{"compound": "NiPt6Co2 (010) surface", "space_group": "Fmmm, no. 69", "system": "film 11.2 angstroms in thickness", "method": "r2SCAN+rVV10", "density of states within about 0.2 eV of the Fermi level [states/eV per atom]": 0.855, "spin polarisation near the Fermi level [%]": -50.68, "largest spin moment on one atom [μB]": 2.256}